DFT results

| Formula | Space group | Case | Functional | Remark | Rh-rich equilibrium activation enthalpy of diffusion via V_Al, with its most stable site as the zero of energy [eV] | Equilibrium activation energy Q for diffusion via Al vacancies in the Al-rich limit, measured from its lowest-energy site [eV] |
|---|---|---|---|---|---|---|
| rhodium aluminide | Pm-3m | V solute, rich limits set by the pure elements or spontaneous vacancies, ignoring other compounds | RPBE on r2SCAN geometries | the same calculation in r2SCAN missed its lab check | 2.54 | 5.45 |